First-principles data

Crystal, Space group, Theory, Volumetric mass density [g/cc], Atomisation energy per atom [eV atom⁻¹]
HfSe12P2, P1, r²SCAN+rVV10, 4.44, 3.40